Relaxed structures from a DFT study of these cases:
- C on O's site with added H near the interface of amorphous HfO2 on amorphous InGa3Zn2O8
- C on O's site near the interface of amorphous HfO2 on amorphous InGa3Zn2O8

They can include metastable forms and reference structures, such as a clean host or a free molecule. Learned potentials proposed many of the starting structures, and made any amorphous part.

A periodic cell (CGa30Hf40In10O159Zn20, charge +3, net moment 1 μB), relaxed in r2SCAN:
260
Lattice="11 0 0 0 11 0 0 0 25.96" pbc="T T T"
O 6.371 8.391 0.004
Ga 0.921 4.919 0.172
O 0.656 1.422 0.447
Ga 1.875 9.396 0.558
O 4.414 10.954 0.637
O 4.589 5.747 0.758
O 0.567 8.121 0.849
O 10.339 5.878 0.946
O 3.498 8.466 0.907
Zn 4.901 1.851 0.95
In 9.742 2.456 1.038
O 7.777 9.957 1.345
O 1.898 5.623 1.631
O 7.26 5.871 1.731
Zn 7.37 0.848 1.761
Zn 7.177 7.975 1.789
In 9.857 9.816 1.862
O 1.093 10.4 1.947
Zn 5.778 4.571 2.035
O 3.248 1.978 2.064
Ga 4.595 9.782 2.091
Ga 1.463 1.335 2.16
O 6.283 2.638 2.167
Zn 2.751 3.86 2.229
Ga 0.552 6.841 2.285
In 3.54 6.817 2.437
O 9.128 7.789 2.377
O 9.438 0.883 2.461
O 0.876 3.168 2.535
O 8.979 3.719 2.518
Ga 8.988 5.6 2.537
O 5.353 8.111 2.819
O 5.846 0.077 2.978
O 1.763 7.887 3.216
O 4.168 4.77 3.281
O 3.42 10.199 3.463
Zn 4.136 1.057 3.641
Zn 7.633 2.918 3.628
O 10.675 5.821 3.565
Ga 1.576 9.719 3.714
Ga 0.369 4.169 4.009
O 1.207 0.782 4.059
O 10.334 9.662 4.056
O 8.266 6.029 4.306
In 10.119 0.819 4.504
In 9.125 7.933 4.54
Ga 6.797 10.649 4.468
O 3.727 6.905 4.691
Ga 5.57 7.866 4.679
O 7.189 8.902 4.721
O 8.038 1.031 4.871
O 10.32 3.012 5.021
Ga 3.593 5.02 5.045
O 3.673 2.144 5.106
O 6.782 3.561 5.205
O 1.773 4.707 5.167
Ga 7.344 5.232 5.631
O 1.701 9.382 5.569
O 6.04 6.487 5.78
O 5.859 0.277 5.939
Ga 2.857 8.034 5.859
In 1.966 1.327 5.952
Zn 5.124 2.867 6.081
O 4.629 8.723 6.272
O 10.877 0.326 6.586
O 9.745 7.856 6.555
Zn 0.059 9.276 6.604
Ga 7.423 1.253 6.657
O 4.163 4.499 6.732
Ga 10.402 3.416 6.802
Zn 1.583 5.234 7.101
Ga 4.742 10.396 7.075
O 1.095 2.743 7.235
O 3.069 0.122 7.319
O 2.153 7.152 7.293
O 8.04 5.304 7.385
Zn 5.729 7.337 7.43
O 9.009 2.392 7.521
O 10.677 5.096 7.463
O 6.232 2.292 7.59
O 8.276 10.809 7.565
Ga 9.458 6.494 7.758
Ga 9.854 0.71 8.085
In 7.539 3.679 8.635
Ga 4.175 4.398 8.633
O 7.258 7.798 8.594
O 0.545 9.437 8.561
Ga 7.405 9.624 8.707
Ga 2.162 10.335 8.719
O 5.667 10.339 8.696
O 4.654 6.693 8.863
Zn 1.718 2.424 8.955
O 2.453 5.117 8.99
Ga 2.921 7.18 8.986
O 3.74 2.627 9.138
Zn 5.428 1.501 9.32
O 3.346 9.061 9.3
O 5.82 4.52 9.437
O 9.917 7.069 9.541
O 1.886 0.653 9.924
O 10.042 1.037 9.86
Ga 0.298 8.222 9.92
O 7.159 2.178 10.059
In 6.346 6.467 10.132
O 8.295 10.143 10.243
O 1.76 7.099 10.469
Ga 4.548 9.796 10.542
O 8.099 5.134 10.591
O 1.145 3.118 10.662
Ga 8.365 1.024 10.827
Ga 1.765 4.94 10.775
O 4.661 0.572 10.882
Zn 0.418 0.137 11.047
In 3.162 2.036 11.238
Ga 9.485 6.176 11.207
O 6.033 8.682 11.182
O 0.554 9.187 11.485
O 3.344 4.178 11.552
O 0.076 5.269 11.646
Zn 7.352 3.616 11.677
Ga 7.534 9.515 11.782
O 5.511 6.248 12.008
O 8.706 2.307 12.125
In 10.589 2.992 12.145
O 3.589 9.066 12.121
Ga 1.888 8.139 12.333
O 7.196 0.195 12.372
Ga 4.651 4.773 12.629
O 10.948 0.843 12.759
Zn 5.148 7.926 12.825
O 8.923 8.806 12.806
C 9.391 7.471 12.851
O 2.695 1.08 12.99
O 5.995 3.507 12.993
O 2.254 6.427 13.029
O 10.585 7.405 13.392
O 1.111 3.453 13.533
Zn 3.26 10.312 13.586
Zn 10.002 10.36 13.588
O 9.605 4.458 13.682
Hf 0.465 5.384 13.843
Hf 6.859 0.986 14.199
O 2.075 8.616 14.275
Hf 1.34 1.575 14.405
O 4.425 5.157 14.461
O 5 7.96 14.722
Zn 8.543 6.665 14.752
O 8.45 10.909 14.804
Hf 3.234 6.843 14.852
O 5.162 1.947 15.029
Hf 5.91 3.873 15.143
O 7.722 2.552 15.213
O 5.823 10.547 15.187
O 0.199 10.79 15.224
O 10.448 2.244 15.272
O 1.749 5.566 15.418
O 2.834 10.894 15.389
O 7.371 5.25 15.496
O 10.231 5.826 15.61
Hf 9.271 3.931 15.683
O 2.372 2.507 15.793
O 8.014 8.009 16.03
Hf 9.567 0.754 16.194
Hf 1.441 9.434 16.199
Hf 6.151 8.812 16.338
Hf 4.444 0.667 16.424
O 2.64 7.668 16.662
O 10.945 8.074 16.767
O 0.082 3.952 17.089
O 5.519 3.989 17.095
Hf 0.71 6.187 17.082
O 5.473 7.215 17.457
O 4.726 9.778 17.502
Hf 1.909 3.107 17.552
O 8.505 4.33 17.571
O 10.086 10.368 17.594
O 6.013 1.171 17.685
Hf 6.865 5.62 17.795
Hf 9.095 8.501 17.773
O 9.383 1.831 17.915
O 7.387 9.685 17.906
O 2.177 10.12 17.896
O 3.55 1.854 18.03
O 2.289 5.027 18.065
Hf 3.654 8.136 18.443
O 0.978 1.652 18.618
O 8.222 6.87 18.659
Hf 5.374 2.85 18.848
Hf 10.002 3.655 18.864
O 10.761 5.772 18.874
O 1.678 7.606 19.079
Hf 6.588 0.056 19.344
Hf 10.217 0.479 19.281
Hf 2.745 0.43 19.441
O 6.114 4.809 19.437
O 10.111 8.42 19.581
O 3.893 6.54 19.708
O 7.032 2.14 19.832
Hf 1.815 5.708 19.969
O 3.483 9.493 20.048
O 4.75 0.954 20.058
O 0.842 3.884 20.173
O 8.819 4.56 20.183
O 8.487 10.839 20.165
O 0.856 10.75 20.271
O 4.24 3.461 20.433
Hf 9.47 6.497 20.437
O 9.905 2.151 20.497
Hf 0.884 8.757 20.605
O 6.243 9.781 20.969
O 2.417 1.637 21.144
Hf 4.797 5.35 21.175
O 0.412 6.762 21.317
O 8.098 7.685 21.334
Hf 7.711 3.287 21.357
Hf 0.625 2.385 21.547
O 2.711 5.6 21.764
Hf 4.455 9.053 21.875
Hf 8.177 9.631 21.854
Hf 4.282 2.034 22.018
O 6.678 4.907 21.998
O 10.317 9.445 21.993
O 5.363 7.191 22.052
O 2.361 8.437 22.09
O 9.161 5.65 22.419
O 6.299 2.163 22.509
O 4.267 10.976 22.522
O 4.3 3.994 22.903
O 8.777 2.834 23.003
Hf 7.294 6.671 22.955
O 0.566 3.544 23.14
Hf 1.722 6.788 23.105
O 0.475 0.99 23.248
O 7.297 8.703 23.525
O 8.733 10.797 23.507
Hf 10.728 10.199 23.781
Hf 9.697 4.44 23.924
O 3.237 1.758 24.038
O 0.451 8.258 24.007
O 4.317 8.934 24.027
Hf 7.177 2.196 24.416
O 3.18 6.358 24.423
O 0.38 5.834 24.504
O 5.872 5.958 24.494
Hf 3.986 10.884 24.555
O 6.132 0.325 24.657
Hf 1.336 2.204 24.694
O 8.597 6.5 24.699
Hf 4.22 4.486 24.787
O 1.961 10.387 24.985
O 8.121 3.9 25.149
Hf 7.558 9.983 25.175
O 5.507 3.015 25.404
Hf 10.261 7.4 25.398
Hf 4.713 7.474 25.365
O 10.759 3.539 25.537
O 9.657 9.431 25.503
O 2.414 3.841 25.57
Zn 7.287 5.488 25.831
O 8.25 1.245 25.901

A periodic cell (CGa30Hf40In10O159Zn20, charge +2), relaxed in r2SCAN:
260
Lattice="11 0 0 0 11 0 0 0 25.96" pbc="T T T"
Ga 0.855 4.847 0.205
O 0.596 1.319 0.364
Ga 1.801 9.346 0.554
O 4.504 5.734 0.729
O 4.304 10.981 0.661
O 0.552 8.02 0.806
O 3.445 8.453 0.914
Zn 4.752 1.891 0.976
O 10.248 5.831 0.961
In 9.698 2.444 1.073
O 7.668 9.969 1.32
Zn 7.25 0.845 1.732
O 1.809 5.508 1.699
O 7.165 5.863 1.693
Zn 7.072 7.969 1.772
In 9.756 9.827 1.832
O 0.992 10.354 1.934
Ga 1.364 1.292 2.11
O 3.122 2.016 2.143
O 6.198 2.612 2.147
Zn 5.692 4.571 2.059
Ga 4.493 9.766 2.095
Ga 0.482 6.782 2.284
O 9.029 7.807 2.334
O 0.556 3.036 2.359
In 3.446 6.765 2.445
O 9.315 0.868 2.468
Ga 8.877 5.607 2.506
O 8.878 3.72 2.565
Zn 2.599 3.825 2.682
O 5.228 8.075 2.844
O 5.747 0.048 3.024
O 1.672 7.866 3.184
O 4.214 4.871 3.359
O 3.314 10.164 3.463
Zn 7.524 2.852 3.627
O 10.554 5.808 3.574
Zn 4.028 1.009 3.662
Ga 1.477 9.684 3.725
Ga 0.111 4.067 3.854
O 10.265 9.654 4.033
O 1.141 0.777 4.05
O 8.126 6.072 4.248
In 10.044 0.814 4.49
In 9.021 7.955 4.496
Ga 6.682 10.64 4.532
O 1.841 4.248 4.559
Ga 5.423 7.87 4.695
O 7.067 8.879 4.736
O 3.479 6.89 4.807
O 7.956 1 4.916
O 10.188 2.981 5.029
Ga 3.414 5.033 5.117
O 3.677 2.028 5.189
O 6.626 3.526 5.16
Ga 7.185 5.202 5.504
O 1.601 9.366 5.599
O 5.863 6.433 5.722
In 1.906 1.336 5.971
Ga 2.727 8.027 6.017
O 5.862 0.177 6.103
Zn 5.029 2.901 6.158
O 4.531 8.685 6.331
O 10.807 0.378 6.532
O 9.612 7.95 6.522
Zn 10.951 9.348 6.609
Ga 7.413 1.188 6.732
Ga 10.377 3.413 6.791
O 3.973 4.498 6.805
O 7.893 5.252 7.227
Ga 4.732 10.302 7.25
O 0.998 2.687 7.321
O 3.073 0.147 7.376
O 10.45 5.144 7.365
Zn 5.649 7.251 7.397
O 1.992 7.313 7.543
O 6.222 2.3 7.612
O 8.999 2.375 7.582
Ga 9.124 6.595 7.679
O 8.317 10.793 7.66
Ga 9.902 0.683 8.146
Zn 0.941 5.8 8.21
O 7.361 7.574 8.43
In 7.524 3.738 8.602
O 0.362 9.848 8.614
Ga 4.037 4.613 8.7
Ga 7.601 9.411 8.67
O 4.535 6.717 8.845
O 5.857 10.066 8.755
Ga 2.143 10.42 8.79
Zn 1.665 2.614 9.051
O 3.657 2.794 9.181
Ga 2.868 7.426 9.201
O 3.474 9.23 9.234
Zn 5.405 1.707 9.284
O 10.147 6.986 9.284
O 5.751 4.566 9.421
O 2.362 5.396 9.502
O 1.896 0.753 10
O 9.873 1.027 9.98
Ga 10.776 8.694 9.98
O 8.91 9.406 10.023
O 7.158 2.29 10.121
In 6.28 6.501 10.143
O 8.116 5.11 10.379
O 1.473 7.82 10.386
Ga 4.799 9.758 10.542
O 4.84 0.591 10.745
O 1.006 3.174 10.759
Ga 9.482 6.261 10.928
Ga 8.303 1.147 10.966
Zn 0.393 0.4 11.099
O 6.312 8.642 11.118
In 3.286 1.901 11.218
Ga 1.784 4.849 11.309
Zn 7.347 3.743 11.616
O 3.375 3.932 11.745
O 10.904 5.328 11.689
Ga 8.093 9.161 11.702
O 4.98 6.457 11.768
O 0.251 9.48 11.802
O 3.641 9.17 12.008
Ga 1.922 8.296 12.148
In 10.418 3.155 12.228
O 7.61 10.906 12.18
O 8.5 2.323 12.395
C 8.853 7.471 12.454
Ga 4.623 4.896 12.562
O 2.079 6.411 12.734
O 0.036 1.175 12.817
O 2.905 0.983 13.025
O 6.143 3.985 12.997
O 7.679 6.898 13.039
Zn 5.807 7.753 12.953
O 1.175 3.749 13.443
O 9.907 7.375 13.388
Zn 10.544 10.233 13.492
Zn 3.51 10.198 13.624
Hf 0.206 5.681 13.85
O 9.663 4.341 13.867
Hf 7.385 0.831 14.129
Hf 1.524 1.906 14.143
O 2.029 8.585 14.105
O 4.312 5.237 14.415
O 8.981 10.678 14.594
Hf 3.224 6.965 14.704
O 5.037 8.014 14.684
O 5.689 2.03 14.773
Zn 8.437 6.628 14.839
Hf 5.802 4.032 15.078
O 0.643 10.9 15.094
O 6.199 10.61 15.218
O 8.416 2.097 15.337
O 1.657 5.772 15.313
O 3.433 10.482 15.509
O 0.141 2.347 15.636
O 2.926 2.348 15.567
O 7.422 5.055 15.579
O 10.145 5.889 15.721
Hf 9.381 3.897 15.891
Hf 9.928 0.791 16.066
O 7.948 7.959 16.092
Hf 4.586 0.993 16.157
Hf 1.614 9.456 16.173
Hf 6.171 8.864 16.424
O 2.832 7.709 16.574
O 0.076 8.11 16.699
O 5.465 3.93 17.048
Hf 0.757 6.214 17.121
Hf 1.851 2.996 17.217
O 0.067 4.108 17.162
O 5.511 7.139 17.441
O 10.164 10.365 17.468
O 5.959 1.173 17.611
O 8.504 4.266 17.681
Hf 9.17 8.483 17.705
O 9.542 1.844 17.833
Hf 6.886 5.584 17.838
O 3.531 1.893 17.928
O 7.523 9.698 17.855
O 2.224 10.116 17.877
O 2.275 4.839 18.011
O 4.991 9.67 17.954
O 1.054 1.716 18.513
Hf 3.731 8.056 18.458
O 8.266 6.848 18.638
Hf 5.308 2.82 18.834
O 10.783 5.766 18.923
Hf 10.072 3.646 18.956
O 1.699 7.496 18.954
Hf 10.115 0.422 19.22
Hf 6.449 10.924 19.231
Hf 2.712 0.482 19.35
O 6.129 4.738 19.45
O 10.165 8.434 19.512
O 3.891 6.449 19.685
O 6.957 2.072 19.793
Hf 1.815 5.613 19.942
O 4.662 0.922 20
O 3.272 9.41 20.092
O 8.408 10.786 20.088
O 0.8 10.771 20.162
O 0.777 3.874 20.293
O 8.853 4.537 20.262
O 9.893 2.073 20.446
O 4.213 3.441 20.446
Hf 9.486 6.516 20.447
Hf 0.987 8.765 20.518
O 6.166 9.755 20.941
O 2.371 1.612 21.123
Hf 4.758 5.318 21.224
Hf 7.607 3.26 21.296
O 0.438 6.788 21.258
O 8.065 7.694 21.293
Hf 0.568 2.284 21.559
O 2.678 5.594 21.757
Hf 8.137 9.634 21.806
Hf 4.385 9.046 21.88
O 10.3 9.467 21.926
Hf 4.213 2.012 22.024
O 6.653 4.902 22.008
O 5.314 7.186 22.023
O 2.295 8.436 22.153
O 6.23 2.142 22.495
O 9.17 5.735 22.45
O 4.22 10.964 22.521
O 8.707 2.831 22.931
O 4.247 3.974 22.914
Hf 7.261 6.688 22.944
O 0.48 3.49 23.127
Hf 1.634 6.764 23.096
O 0.447 0.934 23.226
O 7.24 8.707 23.487
O 8.696 10.765 23.487
Hf 10.68 10.15 23.749
Hf 9.649 4.403 23.883
O 3.168 1.718 24.024
O 0.322 8.197 23.964
O 4.287 8.923 24.015
Hf 7.1 2.198 24.407
O 3.109 6.361 24.406
O 0.317 5.791 24.527
O 5.799 5.963 24.463
Hf 3.921 10.86 24.562
O 6.067 0.31 24.665
Hf 1.264 2.189 24.676
O 8.495 6.524 24.717
Hf 4.136 4.483 24.805
O 1.919 10.287 24.957
O 8.04 3.907 25.082
Hf 7.5 9.971 25.149
O 5.424 3.001 25.404
Hf 10.186 7.359 25.403
Hf 4.645 7.456 25.357
O 10.669 3.498 25.523
O 2.326 3.823 25.492
O 9.604 9.411 25.517
Zn 7.196 5.469 25.8
O 8.189 1.261 25.883
O 6.304 8.383 25.944

A periodic cell (CGa30Hf40In10O159Zn20, charge -1, net moment 1 μB), relaxed in r2SCAN:
260
Lattice="11 0 0 0 11 0 0 0 25.96" pbc="T T T"
O 6.292 8.395 0
Ga 0.866 4.845 0.205
O 0.656 1.353 0.389
O 4.253 0.004 0.648
Ga 1.815 9.379 0.567
O 4.52 5.74 0.723
O 0.494 8.109 0.829
O 10.287 5.85 0.942
O 3.451 8.467 0.908
Zn 4.781 1.892 1.01
In 9.747 2.462 1.108
O 7.722 9.972 1.297
Zn 7.313 0.872 1.696
O 1.841 5.539 1.669
O 7.181 5.886 1.713
Zn 7.083 7.998 1.803
In 9.806 9.813 1.838
O 1.066 10.394 1.952
Ga 1.419 1.318 2.149
O 6.243 2.649 2.121
Zn 5.721 4.593 2.108
Ga 4.495 9.797 2.095
O 3.172 2.051 2.192
Ga 0.515 6.803 2.265
O 0.601 3.069 2.374
O 9.03 7.796 2.36
O 9.361 0.872 2.455
In 3.475 6.79 2.489
O 8.907 3.761 2.559
Ga 8.889 5.652 2.559
Zn 2.649 3.864 2.721
O 5.775 0.079 2.921
O 5.24 8.104 2.865
O 1.718 7.893 3.138
O 4.247 4.931 3.387
O 3.357 10.192 3.498
Zn 7.562 2.882 3.63
O 10.596 5.836 3.558
Zn 4.066 1.033 3.741
Ga 1.512 9.689 3.758
Ga 0.165 4.104 3.88
O 10.319 9.675 3.992
O 1.178 0.795 4.077
O 8.18 6.091 4.316
Ga 6.771 10.689 4.404
In 10.09 0.83 4.52
In 9.087 7.982 4.542
O 1.896 4.316 4.561
Ga 5.466 7.921 4.732
O 7.118 8.932 4.691
O 8.005 1.071 4.855
O 3.454 6.928 4.879
O 10.248 3.022 5.048
O 6.608 3.607 5.097
Ga 3.461 5.089 5.186
O 3.662 2.061 5.256
Ga 7.222 5.233 5.586
O 1.613 9.321 5.609
O 5.872 6.457 5.731
O 5.811 0.355 5.832
In 1.884 1.348 6.035
Zn 5.041 2.991 6.164
Ga 2.767 8.047 6.153
O 4.581 8.735 6.331
O 9.783 7.944 6.502
O 10.832 0.405 6.597
Ga 7.37 1.242 6.665
Zn 0.029 9.389 6.733
Ga 10.447 3.521 6.81
O 4.048 4.585 6.883
Ga 4.709 10.473 6.989
O 1.078 2.801 7.31
O 7.927 5.256 7.317
O 10.535 5.263 7.336
O 3.008 0.061 7.377
Zn 5.66 7.235 7.455
O 6.291 2.43 7.561
O 9.089 2.457 7.573
O 8.275 10.894 7.61
Ga 9.096 6.705 7.702
O 2.123 7.422 7.762
O 7.419 7.767 8.106
Ga 9.838 0.773 8.172
Zn 1.019 5.859 8.25
O 5.755 10.579 8.464
Ga 7.389 9.55 8.644
In 7.689 3.675 8.713
O 0.501 9.74 8.669
Ga 4.211 4.657 8.823
Ga 2.251 10.333 8.9
Zn 1.757 2.635 9.025
O 4.611 6.673 8.965
Zn 5.439 1.548 9.15
O 3.758 2.848 9.168
O 10.022 6.925 9.397
Ga 2.914 7.402 9.518
O 2.412 5.449 9.611
O 5.978 4.588 9.687
O 3.491 9.211 9.696
O 8.973 9.514 9.837
O 1.944 0.766 9.979
O 9.907 1.089 10.024
O 7.188 2.023 10.044
Ga 10.724 8.654 9.975
In 6.334 6.647 10.342
O 6.423 8.991 10.3
O 8.814 4.214 10.568
O 1.367 7.785 10.632
Ga 4.9 9.94 10.746
O 4.875 0.754 10.833
O 1.113 3.126 10.767
Ga 8.307 0.937 11.002
Ga 9.43 5.976 10.986
Zn 0.449 0.39 11.094
In 3.279 1.967 11.232
Ga 8.032 8.974 11.349
Ga 1.825 4.794 11.37
Zn 7.133 3.456 11.505
O 3.486 3.98 11.743
O 10.995 5.295 11.742
C 8.053 7.105 11.804
O 0.007 9.538 11.818
O 4.842 6.708 11.883
In 10.236 3.139 11.991
O 7.845 10.592 12.228
O 8.22 2.058 12.528
Ga 4.665 5.048 12.545
Ga 1.114 7.986 12.502
O 4.886 9.482 12.524
O 10.893 1.24 12.772
O 2.753 0.823 12.915
O 2.114 6.259 12.873
O 6.197 4.136 12.96
O 7.559 7.006 13.152
Zn 5.764 7.899 13.191
O 1.253 3.611 13.388
Zn 10.291 10.365 13.42
O 10.651 7.357 13.526
Zn 3.54 10.157 13.623
O 9.684 4.168 13.829
Hf 0.304 5.432 13.899
O 2.17 8.609 14.004
Hf 7.379 0.808 14.09
Hf 1.475 1.803 14.095
O 4.322 5.206 14.428
Zn 8.92 7.139 14.569
O 5.685 2.009 14.701
Hf 3.199 6.889 14.703
O 8.883 10.636 14.723
Hf 5.816 4.01 15.022
O 4.973 7.895 14.954
O 0.53 10.799 15.029
O 6.114 10.588 15.28
O 8.392 2.081 15.358
O 1.707 5.624 15.407
O 2.928 2.308 15.505
O 3.329 10.508 15.532
O 7.404 5.026 15.617
O 0.243 2.229 15.713
O 10.112 5.866 15.672
Hf 9.215 3.972 15.846
O 7.979 7.965 16.028
Hf 9.898 0.791 16.097
Hf 4.575 0.966 16.109
Hf 1.583 9.444 16.131
Hf 6.163 8.843 16.43
O 2.732 7.669 16.587
O 0.023 8.077 16.692
O 5.434 3.909 17.017
Hf 1.802 2.957 17.137
O 10.988 4.087 17.113
Hf 0.718 6.187 17.104
O 5.507 7.138 17.544
O 10.127 10.343 17.487
O 5.93 1.167 17.604
O 8.458 4.211 17.735
Hf 9.147 8.457 17.696
Hf 6.86 5.554 17.796
O 9.502 1.794 17.877
O 3.49 1.867 17.895
O 4.944 9.667 17.945
O 7.498 9.651 17.901
O 2.131 10.095 17.872
O 2.213 4.777 18.029
Hf 3.704 8.03 18.433
O 1.026 1.734 18.53
O 8.265 6.81 18.613
Hf 5.269 2.808 18.797
Hf 10.06 3.608 18.928
O 10.768 5.733 18.922
O 1.669 7.469 18.964
Hf 10.076 0.379 19.242
Hf 6.405 10.909 19.214
Hf 2.671 0.475 19.314
O 6.099 4.716 19.43
O 10.145 8.416 19.513
O 3.852 6.418 19.673
O 6.913 2.059 19.784
Hf 1.789 5.577 19.926
O 4.622 0.904 19.982
O 3.245 9.386 20.075
O 8.361 10.781 20.104
O 0.779 10.756 20.175
O 0.737 3.862 20.328
O 8.862 4.508 20.279
O 4.186 3.423 20.434
Hf 9.47 6.49 20.435
O 9.866 2.042 20.456
Hf 0.979 8.739 20.496
O 6.133 9.732 20.929
O 2.353 1.588 21.119
Hf 4.743 5.301 21.196
Hf 7.589 3.241 21.272
O 0.415 6.774 21.259
O 8.04 7.668 21.281
Hf 0.548 2.257 21.547
O 2.66 5.569 21.749
Hf 8.103 9.611 21.796
Hf 4.363 9.031 21.867
O 10.265 9.443 21.916
Hf 4.198 1.997 22.005
O 6.641 4.891 21.985
O 5.29 7.168 22.009
O 2.284 8.42 22.14
O 6.216 2.125 22.488
O 9.15 5.732 22.466
O 4.215 10.951 22.51
O 8.694 2.817 22.916
O 4.246 3.966 22.908
Hf 7.243 6.669 22.945
O 0.468 3.467 23.121
Hf 1.634 6.746 23.082
O 0.423 0.922 23.237
O 7.203 8.694 23.474
O 8.666 10.755 23.46
Hf 10.659 10.131 23.728
Hf 9.652 4.379 23.863
O 3.159 1.707 23.998
O 0.338 8.191 23.956
O 4.279 8.916 24.01
Hf 7.098 2.199 24.398
O 3.111 6.362 24.398
O 0.315 5.781 24.505
O 5.803 5.965 24.46
Hf 3.915 10.854 24.556
O 6.068 0.303 24.676
Hf 1.269 2.181 24.671
O 8.478 6.578 24.729
Hf 4.15 4.483 24.8
O 1.914 10.287 24.943
O 8.014 3.942 25.032
Hf 7.501 9.954 25.139
O 5.419 2.989 25.387
Hf 10.195 7.352 25.39
Hf 4.639 7.455 25.371
O 10.665 3.501 25.52
O 2.329 3.825 25.466
O 9.595 9.405 25.464
Zn 7.209 5.491 25.821
O 8.219 1.292 25.858
